Simulation summary

We ran rSCAN on TaCu (Pmmn) (remark: doubtful: it includes the strain energy of another functional's geometry) and found that its E<sub>f</sub> is 0.09 eV atom⁻¹. When Cu2O (Pn-3m) (-1.5% biaxial strain in the (111) plane) is calculated with r²SCAN, the lattice parameter a is 4.254 angstrom, the density is 6.181 g/cm3, the average nearest-neighbor distance is 1.842 angstrom, the shortest Cu nearest-neighbour distance is 1.842 angstrom, the distance from copper to the furthest atom in its first coordination sphere is 1.846 angstrom and the strain along the (111) plane normal is 2.699 %. Experimentally, unstrained Cu2O (Pn-3m) has a density of 6 g/cm³ (293 to 298 K). Experimentally, unstrained Cu2O (cubic, Pn-3m) has a = 4.26 Å.